Formula & Method & Length of the breaking Zr-F bond in the transition state [angstrom] & F-Al separation at the saddle point for the nascent bond [angstrom] & ν$_{imag}$ of the transition state (magnitude, slab frozen) [1/cm] & Transition-state net Bader charge of the adsorbate [e] & Zero-point energy correction to the forward activation energy [eV] \\
\hline
reaction ZrF$_4$* + AlH$_3$* → AlH$_3$F* + ZrF$_3$* on Al-terminated D023-ZrAl$_3$(110) & rev-vdW-DF2 & 2.68 & 2.23 & 182 & -2.29 & -0.02 \\